| crystal | symmetry | case | functional | remark | defect formation energy [eV] |
|---|---|---|---|---|---|
| Zr4Co7Ge6 | Im-3m, No. 229 | neutral germanium on the cobalt site (6-fold site), 34-atom supercell, elemental reference states | PBEsol | - | 3.36 |
| Pt2Ni6Ge3Si5 | Pm | neutral Ni vacancy (site 5 of 6), 32-atom cell, from the pure elements | PET-OMat-S (machine-learned potential) | - | 1.61 |
| K2YSbTe4 | P2/m, No. 10 | neutral antimony on the yttrium site, 32-atom supercell, elemental reference states | PBEsol | - | 3.53 |
| Cs4HF3 | Pm-3m, No. 221 | neutral vacancy on the hydrogen sublattice, 32-atom supercell, elemental reference states | PET-OMat-S (machine-learned potential) | - | 0.67 |
| YCoSb2 | P4/nmm, No. 129 | neutral hydrogen interstitial, 32-atom supercell, elemental reference states | r2SCAN | doubtful | 0.31 |
| BeCdHg6Se8 | P-42m, No. 111 | neutral hydrogen interstitial, 32-atom supercell, elemental reference states | TM | doubtful: it includes the strain energy of another functional's geometry | 1.15 |
| MnCo5Al4 | P4/mmm, No. 123 | neutral carbon interstitial, 40-atom supercell, elemental reference states | r2SCAN | doubtful | 1.75 |
| MgPbSn4Se6 | P2/m, No. 10 | neutral oxygen interstitial, 24-atom supercell, elemental reference states | HSE06 | doubtful: it includes the strain energy of another functional's geometry | -0.85 |
| Y8Si3Te3Se | R-3m | neutral H interstitial, 30-atom cell, from the pure elements | rev-vdW-DF2 | doubtful: it includes the strain energy of another functional's geometry | -0.63 |
| Sc2Al3N5 | Imm2, No. 44 | neutral vacancy on the aluminum sublattice (site 1 of 2), 50-atom supercell, elemental reference states | r2SCAN+D3(BJ)-ATM | - | 9.27 |
| Ca4In3 | R-3, No. 148 | neutral vacancy on the calcium sublattice (next to 8 Ca and 6 In), 28-site supercell, μ_In at the In-rich limit | HSE06 | doubtful: it includes the strain energy of another functional's geometry | -0.41 |
| Ge2Si | P21, No. 4 | neutral vacancy on the germanium sublattice (site 4 of 4), 24-site supercell, μ_Si at the Si-rich limit | PET-OMat-S (machine-learned potential) | - | 2.23 |
| Pt4Pd5In4 | P-1, No. 2 | neutral vacancy on the platinum sublattice (site 1 of 2), 26-atom supercell, elemental reference states | HSE06 | doubtful: it includes the strain energy of another functional's geometry | 1.16 |
| In3Al3P4As2 | P3m1, No. 156 | neutral vacancy on the phosphorus sublattice (site 3 of 4), 36-atom supercell, elemental reference states | r2SCAN | - | 3.93 |
| Cd2HgZnS4 | P1, No. 1 | neutral vacancy on the sulfur sublattice (next to 1 Cd, 2 Hg and 1 Zn), 32-atom supercell, elemental reference states | r2SCAN | - | 1.94 |
| SrMg6Al2 | P4/mmm, No. 123 | neutral vacancy on the aluminum sublattice, 72-atom supercell, elemental reference states | PBEsol | - | 0.63 |
| In6PSb5 | Cm, No. 8 | neutral vacancy on the indium sublattice (site 5 of 6), 36-atom supercell, elemental reference states | HSE06 | doubtful: it includes the strain energy of another functional's geometry | 3.30 |
| Nb2W2S3Se5 | Pm, No. 6 | neutral sulfur on the selenium site (site 5 of 5), 24-atom supercell, elemental reference states | r2SCAN+D3(BJ) | - | -0.47 |
| Mg3Zn8Ga | Cm, No. 8 | neutral vacancy on the zinc sublattice (site 2 of 6), 36-atom supercell, elemental reference states | HSE06 | doubtful: it includes the strain energy of another functional's geometry | 0.21 |
| CsPb2F5 | I4/mmm, No. 139 | neutral oxygen interstitial, 32-atom supercell, elemental reference states | r2SCAN+rVV10 | - | 1.41 |
| Y2AuCuSi2 | P-6m2, No. 187 | neutral vacancy on the copper sublattice, 24-atom supercell, elemental reference states | MACE-MPA-0 (machine-learned potential) | - | 1.28 |
| Ti2TaAg3Al6 | I4mm, No. 107 | neutral tantalum on the silver site (next to 6 Ag, 2 Al and 4 Ti), 48-atom supercell, elemental reference states | PBEsol | - | 0.76 |
| Ge2C | I41/amd, No. 141 | neutral native germanium interstitial, 30-site supercell, μ_C at the C-rich limit | HSE06 | doubtful: it includes the strain energy of another functional's geometry | 1.80 |
| In3Ga2As4Sb | Cm, No. 8 | neutral fluorine interstitial, 30-atom supercell, elemental reference states | MS2 | doubtful: it includes the strain energy of another functional's geometry | -1.47 |